Computed values

At the HISS level, vanadium incorporated on the magnesium sublattice in MgO (net spin 1 μB at charge +2 and 2 μB at charge +1) (remark: the carrier changes its orbital on the way; from an extrapolated curve; such barriers missed their lab check, and real ones can be far lower) shows a classical barrier to hole trapping by the defect in charge state +1, from configuration-coordinate curves of 0.07 eV. According to DFT (r2SCAN), interstitial oxygen paired with interstitial oxygen in GaInO4Zn (P2/m, No. 10) (with its cations ordered, net spin 1 μB at charge +1 and 0 μB at charge 0) (remark: one charge is never the lowest (negative U); the pair isn't bound at some charges; one vibration describes it poorly; one charge would lose its carrier to a band; such barriers missed their lab check, and real ones can be far lower) has a classical electron capture barrier at charge +1 from the configuration coordinate diagram of 0.22 eV. At the HISS level, the tantalum interstitial in AsGa (net spin 2 μB at charge +1 and 1 μB at charge 0) (remark: such barriers missed their lab check, and real ones can be far lower) shows a classical electron capture barrier at charge +1 from the configuration coordinate diagram of 0.00 eV, an activation barrier for capture of an electron at charge +1, Marcus model of 0.00 eV and a Marcus barrier for valence-band hole capture by the 0 charge state of 2.06 eV. According to DD-r²SCAN, oxygen incorporated on the nitrogen sublattice paired with the hydrogen interstitial in GaN (net spin 1 μB at charge +1 and 0 μB at charge 0, in a metastable form at charge +1) (remark: one charge is never the lowest (negative U); the pair isn't bound at some charges; from an extrapolated curve; such barriers missed their lab check, and real ones can be far lower) has a classical barrier to hole trapping by the defect in charge state 0, from configuration-coordinate curves of 0.07 eV. According to DFT (r2SCAN), phosphorus incorporated on the silicon sublattice paired with a vacant silicon site in 4H-CSi (on the hexagonal site of Si and the quasi-cubic site of Si, net spin 1 μB at charge -2 and 0 μB at charge -3) (remark: such barriers missed their lab check, and real ones can be far lower) has a classical electron capture barrier at charge -2 from the configuration coordinate diagram of 0.01 eV and an activation barrier for capture of an electron at charge -2, Marcus model of 0.01 eV. According to DD-r²SCAN, tin incorporated on the yttrium sublattice in cubic O3Y2 (on the Y site with 6 O neighbours at a mean 2.28 Å, net spin 0 μB at charge -1 and 1 μB at charge -2) (remark: one charge is never the lowest (negative U); from an extrapolated curve; such barriers missed their lab check, and real ones can be far lower) has a classical electron capture barrier at charge -1 from the configuration coordinate diagram of 0.13 eV and an activation barrier for capture of an electron at charge -1, Marcus model of 0.11 eV. At the DD-r²SCAN level, phosphorus incorporated on the oxygen sublattice in β-Ga2O3 (C2/m, No. 12) (on the O site with 4 Ga neighbours at a mean 2.01 Å, net spin 0 μB at charge +5 and 1 μB at charge +4) (remark: it has rearranged away from the named sites; the same atoms are lower as another defect; one charge is never the lowest (negative U); an unsure charge correction; the carrier changes its orbital on the way; from an extrapolated curve; such barriers missed their lab check, and real ones can be far lower) shows a classical electron capture barrier at charge +5 from the configuration coordinate diagram of 0.00 eV and an activation barrier for capture of an electron at charge +5, Marcus model of 0.00 eV. At the hybrid DFT (HSE06) level, carbon incorporated on the oxygen sublattice paired with the hydrogen interstitial in HfO4Zr (Pc, No. 7) (on the O site with 2 Hf + 1 Zr neighbours at a mean 2.11 Å, net spin 1 μB at charge 0 and 0 μB at charge -1, in a metastable form at charge -1) (remark: one charge is never the lowest (negative U); the host also self-traps holes; from an extrapolated curve; such barriers missed their lab check, and real ones can be far lower) shows a classical barrier to hole trapping by the defect in charge state -1, from configuration-coordinate curves of 0.88 eV.